DFT results

## Ag3Sn in R-3m
r²SCAN results
density of states within about 0.4 eV of the Fermi level: 0.305 states/eV per atom
highest zone-centre vibration of the computed cell: 141.2 cm⁻¹

## trigonal Ag₅SnPbO₆ in #149, neutral V_O, simulation box of 26 atoms
r²SCAN+rVV10 results
remark: doubtful: the average over energy may be far from the value at the Fermi level itself, and can even change the other way
density of states within about 0.4 eV of the Fermi level: 0.095 states/eV per atom